Simulation summary

Crystal & Space group & Functional & Result \\
\hline
tetragonal ScRuIr2B & P4/mmm, #123 & r²SCAN & EFG Vzz (Ru) -5.07 ×10²¹ V/m²; magnitude of the Ru quadrupole coupling constant 56.4 MHz; frequency of the uppermost Ru NQR line 16.9 MHz; EFG Vzz (Ir) -15.8 ×10²¹ V/m² \\
tetragonal Ti5NbIr2 & P-4m2, #115 & r²SCAN & EFG Vzz (Ir) -4.36 ×10²¹ V/m²; asymmetry parameter of the electric field gradient at Ir 0.02 \\
monoclinic NbIr & P21/m, #11 & r²SCAN & EFG Vzz (Ir) 7.70 ×10²¹ V/m²; asymmetry parameter of the electric field gradient at Ir 0.89 \\
hexagonal LaCuAu & P-6m2, #187 & r²SCAN & EFG Vzz (La) -0.94 ×10²¹ V/m²; magnitude of the La quadrupole coupling constant 4.69 MHz; frequency of the uppermost La NQR line 1.01 MHz \\
tetragonal Sr4AgGa & P4/mmm, #123 & r²SCAN & EFG Vzz (Ga) -2.93 ×10²¹ V/m²; asymmetry parameter of the electric field gradient at Ga 0.00; magnitude of the Ga quadrupole coupling constant 12.1 MHz; frequency of the uppermost Ga NQR line 6.05 MHz \\
triclinic Ta5Nb4Au2 & P-1, #2 & r²SCAN & EFG Vzz (Au) 7.98 ×10²¹ V/m²; asymmetry parameter of the electric field gradient at Au 0.37; magnitude of the Au quadrupole coupling constant 105 MHz; frequency of the uppermost Au NQR line 53.9 MHz \\
K8AuI4Br3 & R-3m & r2SCAN+rVV10 & EFG Vzz (Au) -2.36 ×10²¹ V/m²; asymmetry parameter of the electric field gradient at Au 0.00; magnitude of the Au quadrupole coupling constant 31.2 MHz; frequency of the uppermost Au NQR line 15.6 MHz \\
rhombohedral Th2IrBr2 & R-3m, #166 & r2SCAN+rVV10 & EFG Vzz (Th) -11.2 ×10²¹ V/m²; magnitude of the Th quadrupole coupling constant 843 MHz; frequency of the uppermost Th NQR line 253 MHz; EFG Vzz (Ir) -19.0 ×10²¹ V/m²; asymmetry parameter of the electric field gradient at Ir 0.00 \\
Mg6Rh2Pt & P42/mnm & r²SCAN & EFG Vzz (Pt) 6.53 ×10²¹ V/m²; asymmetry parameter of the electric field gradient at Pt 0.34 \\
CuAu2Br6 & P21/c & r2SCAN+rVV10 & EFG Vzz (Au) 7.30 ×10²¹ V/m²; asymmetry parameter of the electric field gradient at Au 0.20 \\
tetragonal Hf2ZrPt & P4/mmm, #123 & r²SCAN & EFG Vzz (Pt) -21.3 ×10²¹ V/m²; asymmetry parameter of the electric field gradient at Pt 0.00 \\
orthorhombic IrSbSe & Pca21, #29 & r²SCAN & EFG Vzz (Ir) -6.95 ×10²¹ V/m²; asymmetry parameter of the electric field gradient at Ir 0.18; magnitude of the Ir quadrupole coupling constant 137 MHz; frequency of the uppermost Ir NQR line 69.0 MHz \\
tetragonal Ba6MgZn & I4/mmm, #139 & r²SCAN & EFG Vzz (Mg) 0.18 ×10²¹ V/m²; asymmetry parameter of the electric field gradient at Mg 0.63; magnitude of the Mg quadrupole coupling constant 0.871 MHz; frequency of the uppermost Mg NQR line 0.245 MHz; EFG Vzz (Zn) 1.45 ×10²¹ V/m²; asymmetry parameter of the electric field gradient at Zn 0.36 \\
tetragonal CaLa2Mg5 & I4/mmm, #139 & r²SCAN & EFG Vzz (Ca) 0.29 ×10²¹ V/m²; asymmetry parameter of the electric field gradient at Ca 0.00; magnitude of the Ca quadrupole coupling constant 0.290 MHz; frequency of the uppermost Ca NQR line 0.062 MHz; EFG Vzz (La) -9.12 ×10²¹ V/m²; asymmetry parameter of the electric field gradient at La 0.00 \\
tetragonal LaAuAsF & P4/nmm, #129 & r²SCAN & EFG Vzz (Au) -0.23 ×10²¹ V/m²; asymmetry parameter of the electric field gradient at Au 0.00 \\
monoclinic Ni4Pd3Pt2 & C2/m, #12 & r²SCAN & EFG Vzz (Pt) 4.14 ×10²¹ V/m²; asymmetry parameter of the electric field gradient at Pt 0.46 \\
Mg8Ir2Pd & Immm & r²SCAN & EFG Vzz (Ir) -4.92 ×10²¹ V/m²; asymmetry parameter of the electric field gradient at Ir 0.60; magnitude of the Ir quadrupole coupling constant 97.1 MHz; frequency of the uppermost Ir NQR line 51.4 MHz \\
Sr3Ir4Ga4 & I-43m & r²SCAN & EFG Vzz (Ir) -16.1 ×10²¹ V/m²; asymmetry parameter of the electric field gradient at Ir 0.00 \\
orthorhombic RbHg(OCN)3 & Pnma, #62 & r²SCAN & EFG Vzz (Hg) -49.8 ×10²¹ V/m²; asymmetry parameter of the electric field gradient at Hg 0.29 \\
CaCu5-type LaCo5 & - & r²SCAN & EFG Vzz (La) 12.8 ×10²¹ V/m²; asymmetry parameter of the electric field gradient at La 0.14; magnitude of the La quadrupole coupling constant 63.6 MHz; frequency of the uppermost La NQR line 13.6 MHz \\
triclinic C14H15Cl2HgN3 & P-1, #2 & r2SCAN+rVV10 & EFG Vzz (Hg) -44.2 ×10²¹ V/m²; asymmetry parameter of the electric field gradient at Hg 0.23; magnitude of the Hg quadrupole coupling constant 413 MHz; frequency of the uppermost Hg NQR line 209 MHz \\
orthorhombic CaIrAs & Cmcm, #63 & r²SCAN & EFG Vzz (Ir) 11.8 ×10²¹ V/m²; asymmetry parameter of the electric field gradient at Ir 0.67 \\
CaScHfPt2 & I-4m2 & r²SCAN & EFG Vzz (Pt) -22.8 ×10²¹ V/m²; asymmetry parameter of the electric field gradient at Pt 0.18 \\
tetragonal Sc5IrAl4 & P4/mmm, #123 & r²SCAN & EFG Vzz (Ir) -12.3 ×10²¹ V/m²; asymmetry parameter of the electric field gradient at Ir 0.00; magnitude of the Ir quadrupole coupling constant 243 MHz; frequency of the uppermost Ir NQR line 122 MHz \\